First-principles data

## TiN gate on 2.5 nm HfO2 with a 0.5 nm SiO2 interfacial layer, 2 N in the oxygen plane and 2 Sc in the plane of contact
LDA results
threshold voltage (Vt): -0.209 V
log₁₀ of the leakage current density through the gate stack: -3.46 A/cm²
areal carrier density in the channel: 15.5 10¹²/cm²
effective work function (EWF): 4.00 eV
separation work: 7.50 J/m^2